Simulation summary

An In atom (bonded to 6 O; 2.76 Å from the defect) at interstitial H (charge +1; as a hydroxyl; nearest metals Ga at 2.4 Å, Ga at 2.7 Å, In at 2.8 Å, Ga at 3.1 Å and Ga at 3.4 Å) in amorphous 3:2:1 indium-gallium-zinc oxide was studied in DFT (r2SCAN) (remark: not checked against measurements; a learned potential made the glass; without the cell's charged background, about 0.2 eV higher per unit of positive charge; with the core hole its sign may differ), where its ΔEB(In 1s, initial state) with respect to the pristine-film In average equals -0.41 eV and its initial-state indium 1s core-electron binding energy minus that of the same atom without the defect equals 0.20 eV.
Within r²SCAN+rVV10, a single Ru adatom on bare WC(0001), ending in W (unreacted with the surface) (remark: this method missed its lab check) is found to have an adatom adsorption energy vs. free atom, sign chosen so that positive means bound of 5.97 eV.
Within optB88-vdW//rev-vdW-DF2, the reaction TiF4(g) + 8 SiHCl3(g) → TiSi2(s) + 4 SiCl4(g) + 2 SiF2(g) + 8 HCl(g) (remark: this method missed its lab check, putting depositions too far uphill) is found to have an electronic reaction energy ΔEr of 8.84 eV, a thermodynamic driving force as ΔG of reaction at 200 °C, each gas at 1 bar of 5.72 eV, a thermodynamic driving force as ΔG of reaction at 300 °C, each gas at 1 bar of 5.11 eV and a thermodynamic driving force as ΔG of reaction at 400 °C, each gas at 1 bar of 4.51 eV.
A C atom (bonded to O and Ru, and to 2 Mo of the surface) of intact adsorbed RuCpEt(CO)2 on Mo(110), with half a layer of O in threefold hollows (2×1) (coverage 0.89 per nm²) was studied in RPBE ΔSCF on r²SCAN+rVV10 geometries (remark: not checked against measurements), where its core-level C 1s binding-energy shift (relative to C bonded to O and Ru in gaseous RuCpEt(CO)2, after adding the adsorbate-free surface's work function) equals -2.10 eV.
An O atom (neighbours Ga at 1.82 Å (which has 3 O), Ga at 1.82 Å (5 O), In at 2.54 Å (6 O); 2.67 Å from the defect) at an O vacancy holding one H (charge -1; as H on metal; the missing O was bonded to 1 In and 2 Ga; nearest metals Ga at 1.7 Å, Ga at 1.8 Å, In at 2.5 Å, Ga at 3.4 Å and Zn at 3.4 Å) in a-InGaZnO4 (cooling rate 270 K/ps) was studied in LAK on r²SCAN geometries (remark: such values missed their lab check; a learned potential made the glass; metals trap two of the electrons, and in HSE06 such forms are almost never as stable as charge +1; includes a lasting rearrangement of the glass; the sign means little, as η is near 1), where its ¹⁷O C_Q equals 3.74 MHz and its asymmetry parameter η of the electric field gradient tensor equals 0.97.
The reaction Si-C + HCl → Si-Cl + H-C of one molecule with one Si-C bond in organosilicate glass (SiCOH) with CH2 as a quarter of its bridges (modelled as Si32C16O48H32) (at one 1.87 Å bond picked for a low transition state, with the attacked Si bonded to 2 O and 2 C, and the leaving C to 2 H and 2 Si at angles of 109°, 110° and 111° to the bond, before the molecule comes) was studied in r²SCAN+rVV10 (remark: the glass is a bond-switching model), where its attacked-Si Bader charge equals 3.04 e and its Bader effective charge of the departing C atom equals -1.44 e.
Ba-doped monoclinic ZrO2 (P21/c) with Ba on 6.25% of cation sites and charge-compensating vacancies on 3.12% of O sites (film constrained in plane to the (111) net of the polar phase, biaxially strained by -2%, own lowest-energy orientation, alloy modeled by one Zr30Ba2O62 SQS) was studied in DFT (PBEsol) (remark: not checked against measurements), where its mean static dielectric constant at fixed strain equals 22.3, its static permittivity normal to the film at fixed strain, with its long axis at about 55° to the film's normal, its twofold axis at about 55° to the film's normal and the normal within its acute angle equals 22.4, its direction-averaged optical permittivity equals 5.28, its lowest principal clamped static permittivity ε^S equals 17.6, its second-largest principal static permittivity at constant strain equals 22.9 and its largest principal static εr at constant strain equals 26.3.
As on Si's site at the intrinsic stacking fault on (111) in SiC (F-43m) (charge +1) was studied in r²SCAN (VASP), where its Q_Bader(As), site nearest the fault plane equals 1.3 e, its closest arsenic–carbon contact at the position nearest the plane of the fault equals 1.928 Å, its off-center displacement of As at the site closest to the fault plane equals 0.00 Å, its net atomic charge of As from Bader analysis, far from the fault equals 1.3 e, its minimum As–C distance far from the fault plane equals 1.928 Å and its off-center displacement of As far from the fault equals 0.00 Å.
Within optB88-vdW//rev-vdW-DF2, the dissociation of adsorbed CH3O into adsorbed HCHO and H on Pt(111) (remark: the same calculation in rev-vdW-DF2 missed its lab check) is found to have a forward barrier Ea,fwd, referenced to the adsorbed reactant of 0.25 eV.
An H atom (neighbours Ga at 1.57 Å (which has 3 O); nearest O at 2.65 and 2.81 Å; H at 1.70 Å) at an O vacancy holding two H (charge +2; as one H on metal and a hydroxyl; the missing O was bonded to 1 In, 1 Ga and 1 Zn; nearest metals Ga at 2.1 Å, Zn at 2.5 Å, In at 2.7 Å, Zn at 3.3 Å and Ga at 3.5 Å) in amorphous 1:3:6 indium-gallium-zinc oxide was studied in DFT (r2SCAN) (remark: such values missed their lab check, which had only other elements; a learned potential made the glass), where its nuclear quadrupole coupling constant C_Q of ²H equals 0.069 MHz and its asymmetry parameter η of the electric field gradient tensor equals 0.18.
La on Al's site in MgAl2O4 spinel (Fd-3m) was studied in DFT (r2SCAN), where its dNN(La–O) at q = +1 equals 2.22 Å, its displacement of La from the lattice site in charge state +1 equals 0.00 Å, its dNN(La–O) at q = 0 equals 2.29 Å and its displacement of La from the lattice site in charge state 0 equals 0.02 Å.
Within r²SCAN+rVV10, a zero-bias junction of FE Hf0.5Zr0.5O2(001) (Pca2_1) with Ti-terminated TiN(111) on both sides (8 cation planes thick, ordered alloy, rock-salt TiN strained to fit the film, abrupt single-domain model, polarization counted from cubic fluorite, polarized from bottom to top, with one O vacancy between cation planes 1 and 2 from the bottom, on a site that is threefold in the bulk, one per 79 Å², neutral cell, planes counted from the interface that the polarization points away from) (remark: not checked against measurements; the film became distorted at an interface) is found to have a Fermi-level-referenced band shift from the defect at cation plane 7 of 0.00 eV and a Fermi-level-referenced band shift from the defect at cation plane 8 of 0.00 eV.